First-principles data

| Crystal | Case | Functional | Remark | Quadrupole coupling C_Q of ¹⁷O [MHz] |
|---|---|---|---|---|
| amorphous InGaZnO_x (In/Ga/Zn molar ratio 2/3/1) | O atom (bonded to 1 In and 2 Ga at 1.90 to 2.14 Å), defect-free, melt-quenched sample 4 | r²SCAN with semicore states | such values missed their lab check; a learned potential made the glass | 5.67 |